DFT results

SrAuSi₃ (I4mm), r2SCAN structure by r²SCAN + SOC => mean Fermi velocity vF 9.89 ×10⁵ m/s
Hf3Au2Al (Fd-3m), r2SCAN structure by HSE06 => mean Fermi velocity vF 2.85 ×10⁵ m/s